H_O in a-GaZnO (Ga:Zn = 2:1), H sitting 1.57 Å from the Ga it is bonded to, first O neighbour of H at 2.66 Å, defect in the +1 charge state / r2SCAN meta-GGA (remark: a learned potential made the glass; this method's wavenumbers just missed their lab check) / wavenumber of the stiffest harmonic H mode 1863 1/cm / Bader charge of H -0.41 e
H_O in a-InGaO (In:Ga = 3:1), charge state -1, H bonded to Ga (1.67 Å) and In (1.97 Å), closest O 2.71 Å away from H / r2SCAN meta-GGA (remark: a learned potential made the glass; this method's wavenumbers just missed their lab check) / wavenumber of the stiffest harmonic H mode 1620 1/cm / Bader charge of H -0.49 e
one H atom captured by and sitting in an O vacancy of amorphous InGaZnO4, charge state +1, H bonded to Ga (1.63 Å) and Zn (1.84 Å), closest O 2.60 Å away from H / r2SCAN meta-GGA (remark: a learned potential made the glass; this method's wavenumbers just missed their lab check) / wavenumber of the stiffest harmonic H mode 1618 1/cm / Bader charge of H -0.47 e
an O vacancy holding one H in amorphous In-Ga-Zn oxide (In:Ga:Zn = 2:1:3), charge -1, with H bonded to Ga at 1.55 Å, Zn at 1.97 Å, and 2.46 Å from the nearest O / r2SCAN meta-GGA (remark: a learned potential made the glass; this method's wavenumbers just missed their lab check) / wavenumber of the stiffest harmonic H mode 1985 1/cm / Bader charge of H -0.42 e
O vacancy occupied by a single H atom in amorphous In-Ga-Zn-O (In:Ga:Zn = 5:1:6), charge -1, with H bonded to In at 1.82 Å, Zn at 2.17 Å, In at 2.42 Å, and 2.40 Å from the nearest O / r2SCAN meta-GGA (remark: a learned potential made the glass; this method's wavenumbers just missed their lab check) / wavenumber of the stiffest harmonic H mode 1455 1/cm / Bader charge of H -0.43 e
H_O in a-GaZnO (Ga:Zn = 5:1), H sitting 1.53 Å from the Ga it is bonded to, first O neighbour of H at 2.49 Å, defect in the +1 charge state / r2SCAN meta-GGA (remark: a learned potential made the glass; this method's wavenumbers just missed their lab check) / wavenumber of the stiffest harmonic H mode 2064 1/cm / Bader charge of H -0.35 e
O vacancy occupied by a single H atom in amorphous In-Ga-Zn-O (In:Ga:Zn = 2:3:1), H sitting 1.51 Å from the Ga it is bonded to, first O neighbour of H at 2.34 Å, defect in the -1 charge state / r2SCAN meta-GGA (remark: a learned potential made the glass; this method's wavenumbers just missed their lab check) / wavenumber of the stiffest harmonic H mode 2185 1/cm / Bader charge of H -0.34 e
hydrogen interstitial (H_i) in a-In-Ga-Zn-O with In:Ga:Zn = 2:1:1, charge state -1, H bonded to Zn (1.63 Å) and In (1.83 Å), closest O 2.46 Å away from H / r2SCAN meta-GGA (remark: a learned potential made the glass; this method's wavenumbers just missed their lab check) / wavenumber of the stiffest harmonic H mode 1809 1/cm / Bader charge of H -0.42 e
H_O in a-InZnO (In:Zn = 1:1), charge state +1, H bonded to Zn (1.69 Å) and In (1.98 Å), closest O 2.82 Å away from H / r2SCAN meta-GGA (remark: a learned potential made the glass; this method's wavenumbers just missed their lab check) / wavenumber of the stiffest harmonic H mode 1288 1/cm / Bader charge of H -0.46 e
an O vacancy holding one H in amorphous In-Ga-Zn oxide (In:Ga:Zn = 2:1:2), charge +1, with H bonded to Ga at 1.57 Å, Zn at 2.03 Å, and 2.37 Å from the nearest O / r2SCAN meta-GGA (remark: a learned potential made the glass; this method's wavenumbers just missed their lab check) / wavenumber of the stiffest harmonic H mode 1910 1/cm / Bader charge of H -0.43 e
hydrogen interstitial (H_i) in a-In-Ga-Zn-O with In:Ga:Zn = 1:1:2, charge state -1, H bonded to Zn (1.82 Å) and In (1.93 Å), closest O 2.48 Å away from H / r2SCAN meta-GGA (remark: a learned potential made the glass; this method's wavenumbers just missed their lab check) / wavenumber of the stiffest harmonic H mode 1152 1/cm / Bader charge of H -0.43 e
H_i in a-In-Zn-O (In:Zn = 2:1), charge state -1, H bonded to Zn (1.67 Å) and In (2.04 Å), closest O 2.61 Å away from H / r2SCAN meta-GGA (remark: a learned potential made the glass; this method's wavenumbers just missed their lab check) / wavenumber of the stiffest harmonic H mode 1408 1/cm / Bader charge of H -0.46 e
H_O in a-InGaO (In:Ga = 2:1), charge state +1, H–In bond lengths 1.99, 2.11 and 2.31 Å, nearest H–O distance 2.57 Å / r2SCAN meta-GGA (remark: a learned potential made the glass; this method's wavenumbers just missed their lab check) / wavenumber of the stiffest harmonic H mode 1050 1/cm / Bader charge of H -0.48 e
O vacancy occupied by a single H atom in amorphous In-Ga-Zn-O (In:Ga:Zn = 3:1:2), charge state +1, H bonded to Ga (1.59 Å) and In (2.03 Å), closest O 2.55 Å away from H / r2SCAN meta-GGA (remark: a learned potential made the glass; this method's wavenumbers just missed their lab check) / wavenumber of the stiffest harmonic H mode 1808 1/cm / Bader charge of H -0.42 e
O vacancy occupied by a single H atom in amorphous In-Ga-Zn-O (In:Ga:Zn = 1:2:1), H sitting 1.58 Å from the Ga it is bonded to, first O neighbour of H at 2.49 Å, defect in the -1 charge state / r2SCAN meta-GGA (remark: a learned potential made the glass; this method's wavenumbers just missed their lab check) / wavenumber of the stiffest harmonic H mode 1792 1/cm / Bader charge of H -0.44 e
H_O in a-GaZnO (Ga:Zn = 1:1), charge state +1, H bonded to Zn (1.61 Å) and Ga (2.03 Å), closest O 2.52 Å away from H / r2SCAN meta-GGA (remark: a learned potential made the glass; this method's wavenumbers just missed their lab check) / wavenumber of the stiffest harmonic H mode 1643 1/cm / Bader charge of H -0.47 e
H_O in a-InZnO (In:Zn = 5:1), charge -1, with H bonded to Zn at 1.75 Å, In at 2.06 Å, In at 2.13 Å, In at 2.30 Å, and 2.41 Å from the nearest O / r2SCAN meta-GGA (remark: a learned potential made the glass; this method's wavenumbers just missed their lab check) / wavenumber of the stiffest harmonic H mode 1176 1/cm / Bader charge of H -0.51 e
O vacancy occupied by a single H atom in amorphous In-Ga-Zn-O (In:Ga:Zn = 1:3:6), defect charge -1, H bridging two Zn at 1.69 and 1.79 Å, H to nearest O 2.52 Å / r2SCAN meta-GGA (remark: a learned potential made the glass; this method's wavenumbers just missed their lab check) / wavenumber of the stiffest harmonic H mode 1319 1/cm / Bader charge of H -0.43 e
O vacancy occupied by a single H atom in amorphous In-Ga-Zn-O (In:Ga:Zn = 3:1:1), charge state -1, H bonded to Zn (1.68 Å) and In (1.83 Å), closest O 2.66 Å away from H / r2SCAN meta-GGA (remark: a learned potential made the glass; this method's wavenumbers just missed their lab check) / wavenumber of the stiffest harmonic H mode 1739 1/cm / Bader charge of H -0.47 e
O vacancy occupied by a single H atom in amorphous In-Ga-Zn-O (In:Ga:Zn = 1:1:4), charge state +1, H bonded to Ga (1.74 Å) and Zn (1.77 Å), closest O 2.52 Å away from H / r2SCAN meta-GGA (remark: a learned potential made the glass; this method's wavenumbers just missed their lab check) / wavenumber of the stiffest harmonic H mode 1328 1/cm / Bader charge of H -0.48 e
interstitial H in amorphous In-Sn oxide (In:Sn = 9:1), charge -1, with H bonded to In at 1.85 Å, In at 1.86 Å, and 2.48 Å from the nearest O / r2SCAN meta-GGA (remark: a learned potential made the glass; this method's wavenumbers just missed their lab check) / wavenumber of the stiffest harmonic H mode 1795 1/cm / Bader charge of H -0.47 e
O vacancy holding one H in amorphous In-Ga-Sn-Zn oxide (In:Ga:Sn:Zn = 2:1:1:2), charge state +1, H bonded to Zn (1.77 Å) and Sn (1.82 Å), closest O 2.50 Å away from H / r2SCAN meta-GGA (remark: a learned potential made the glass; this method's wavenumbers just missed their lab check) / wavenumber of the stiffest harmonic H mode 1644 1/cm / Bader charge of H -0.45 e
interstitial H in amorphous In-Ga-Zn oxide (In:Ga:Zn = 1:3:2), charge -1, with H bonded to Ga at 1.55 Å, and 2.32 Å from the nearest O / r2SCAN meta-GGA (remark: a learned potential made the glass; this method's wavenumbers just missed their lab check) / wavenumber of the stiffest harmonic H mode 1950 1/cm / Bader charge of H -0.40 e
H_i in a-Ga-Zn-O (Ga:Zn = 1:2), charge state -1, H–Zn bond lengths 1.75, 1.79 and 1.90 Å, nearest H–O distance 2.54 Å / r2SCAN meta-GGA (remark: a learned potential made the glass; this method's wavenumbers just missed their lab check) / wavenumber of the stiffest harmonic H mode 1286 1/cm / Bader charge of H -0.47 e